First-principles data

Ti2NbMo2 (space group R-3m) | DFT (r2SCAN) | ρλ product along the least favorable axis: 10.8 ×10⁻¹⁶ Ω m² | transport spin polarization: 1 %
Li₂Rh (space group P6/mmm) | DFT (r2SCAN) | ρλ product along the least favorable axis: 63.8 ×10⁻¹⁶ Ω m²
CaZr₄S₈ (space group R3̄m) | DFT (r2SCAN) | ρλ product along the least favorable axis: 119 ×10⁻¹⁶ Ω m²
Na₃YbTa₄O₁₂ (space group Pm) | DFT (r2SCAN) | ρλ product along the least favorable axis: 30.9 ×10⁻¹⁶ Ω m²